Computed values

1. HfTaC2 (R-3m): DFT (r2SCAN) energy liberated by reaction with solid Al 0.12 eV per Al atom, first-stage gravimetric Al uptake capacity 31.3 %
2. HfNb₂S₃ (P6̄2m): DFT (r2SCAN) (remark: the crystal is unstable) energy liberated by reaction with solid Al 2.10 eV per Al atom